Computed values

When C₁₄H₁₇N₃ (P1̄) is calculated with r2SCAN+rVV10, the electrons per atom (filled shells, C 2p) is 2.8, the band centre from the valence band top (filled shells, C 2p) is -5.27 eV, the electrons per atom (filled shells, H 1s) is 0.7, the band centre from the valence band top (filled shells, H 1s) is -5.51 eV, the electrons per atom (filled shells, N 2p) is 3.5 and the band centre from the valence band top (filled shells, N 2p) is -4.25 eV. When Sc4Ir2Au (R-3m) is calculated with DFT-r2SCAN, the electrons per atom (filled shells, Sc 3d) is 1.8, the band centre from the Fermi level (filled shells, Sc 3d) is -2.29 eV, the electrons per atom (filled shells, Ir 5d) is 8.2, the band centre from the Fermi level (filled shells, Ir 5d) is -2.82 eV, the electrons per atom (filled shells, Au 5d) is 9.5 and the band centre from the Fermi level (filled shells, Au 5d) is -5.63 eV. When C₆H₇BrO₄ (P1̄) is calculated with r2SCAN+rVV10, the electrons per atom (filled shells, C 2p) is 2.5, the band centre from the valence band top (filled shells, C 2p) is -4.51 eV, the electrons per atom (filled shells, H 1s) is 0.7, the band centre from the valence band top (filled shells, H 1s) is -4.77 eV, the electrons per atom (filled shells, O 2p) is 4.6 and the band centre from the valence band top (filled shells, O 2p) is -3.60 eV. We ran r2SCAN+rVV10 on Tl₄Y₃US₈ (R3̄m) and found that its electrons per atom (filled shells, Tl 6s) is 1.9, its band centre from the valence band top (filled shells, Tl 6s) is -5.81 eV, its electrons per atom (filled shells, Tl 6p) is 0.9, its electrons per atom (filled shells, Y 4d) is 1.7, its electrons per atom (filled shells, U 6d) is 2.0 and its electrons per atom (filled shells, U 5f) is 3.1. We ran DFT-r2SCAN on SrAg₂GaS₄ (I4̄2m) and found that its electrons per atom (filled shells, Ag 4d) is 9.7, its band centre from the Fermi level (filled shells, Ag 4d) is -3.96 eV, its electrons per atom (filled shells, Ga 4s) is 1.0, its band centre from the Fermi level (filled shells, Ga 4s) is -8.19 eV, its electrons per atom (filled shells, Ga 4p) is 1.7 and its electrons per atom (filled shells, S 3p) is 4.9. We ran DFT-r2SCAN on CsRb2BO3 (Pmmn) and found that its electrons per atom (filled shells, Cs 5p) is 5.9, its band centre from the valence band top (filled shells, Cs 5p) is -8.42 eV, its electrons per atom (filled shells, Rb 4p) is 5.9, its band centre from the valence band top (filled shells, Rb 4p) is -10.66 eV, its electrons per atom (filled shells, B 2p) is 1.1 and its band centre from the valence band top (filled shells, B 2p) is -3.60 eV. We ran DFT-r2SCAN on RbAg3Cd(CN)6 (P312) and found that its electrons per atom (filled shells, Rb 4p) is 6.0, its band centre from the valence band top (filled shells, Rb 4p) is -9.40 eV, its electrons per atom (filled shells, Ag 4d) is 9.7, its band centre from the valence band top (filled shells, Ag 4d) is -2.73 eV, its electrons per atom (filled shells, Cd 4d) is 9.9 and its band centre from the valence band top (filled shells, Cd 4d) is -6.72 eV. When CsIn₃O₅ (Pnma) is calculated with DFT-r2SCAN, the electrons per atom (filled shells, O 2p) is 5.0 and the band centre from the valence band top (filled shells, O 2p) is -1.68 eV. When RbNaCuF₆ (Ima2) is calculated with DFT-r2SCAN, the electrons per atom (filled shells, Rb 4p) is 6.0, the band centre from the Fermi level (filled shells, Rb 4p) is -7.02 eV, the electrons per atom (filled shells, Cu 3d) is 8.6, the band centre from the Fermi level (filled shells, Cu 3d) is -4.47 eV, the electrons per atom (filled shells, F 2p) is 5.6 and the band centre from the Fermi level (filled shells, F 2p) is -2.25 eV. When Y₆Mg₂₃Co (Fm3̄m) is calculated with DFT-r2SCAN, the electrons per atom (filled shells, Y 4d) is 2.5, the band centre from the Fermi level (filled shells, Y 4d) is -1.27 eV, the electrons per atom (filled shells, Co 3d) is 7.9 and the band centre from the Fermi level (filled shells, Co 3d) is -1.89 eV. We ran DFT-r2SCAN on Ag2In8Sn3 (C2/m) and found that its electrons per atom (filled shells, Sn 5s) is 1.5, its band centre from the Fermi level (filled shells, Sn 5s) is -6.76 eV, its electrons per atom (filled shells, Sn 5p) is 2.4 and its band centre from the Fermi level (filled shells, Sn 5p) is -2.98 eV. When Th9PaO20 (P-1) is calculated with DFT-r2SCAN, the electrons per atom (filled shells, Pa 5f) is 1.7, the band centre from the valence band top (filled shells, Pa 5f) is -2.44 eV, the electrons per atom (filled shells, O 2p) is 4.7 and the band centre from the valence band top (filled shells, O 2p) is -5.46 eV. When Mg7In4Sn (P-3m1) is calculated with DFT-r2SCAN, the electrons per atom (filled shells, Sn 5p) is 3.3 and the band centre from the Fermi level (filled shells, Sn 5p) is -3.13 eV. When Ag2Zr(SeO3)2F2 (Cmce) is calculated with DFT-r2SCAN, the electrons per atom (filled shells, Ag 4d) is 9.9, the band centre from the valence band top (filled shells, Ag 4d) is -1.59 eV, the electrons per atom (filled shells, Zr 4d) is 1.6, the band centre from the valence band top (filled shells, Zr 4d) is -5.24 eV, the electrons per atom (filled shells, Se 4p) is 2.1 and the band centre from the valence band top (filled shells, Se 4p) is -5.75 eV. When SrLaIn₄ (Imm2) is calculated with DFT-r2SCAN, the electrons per atom (filled shells, La 5d) is 2.2, the band centre from the Fermi level (filled shells, La 5d) is -1.81 eV, the electrons per atom (filled shells, La 4f) is 0.1, the band centre from the Fermi level (filled shells, La 4f) is -1.26 eV, the electrons per atom (filled shells, In 5s) is 1.1 and the band centre from the Fermi level (filled shells, In 5s) is -5.79 eV. When K₃Y₂InSe₆ (C2/m) is calculated with r2SCAN+rVV10, the electrons per atom (filled shells, K 3p) is 6.0, the band centre from the valence band top (filled shells, K 3p) is -13.14 eV, the electrons per atom (filled shells, Y 4d) is 1.7, the electrons per atom (filled shells, In 5s) is 1.0, the band centre from the valence band top (filled shells, In 5s) is -5.21 eV and the electrons per atom (filled shells, In 5p) is 1.6.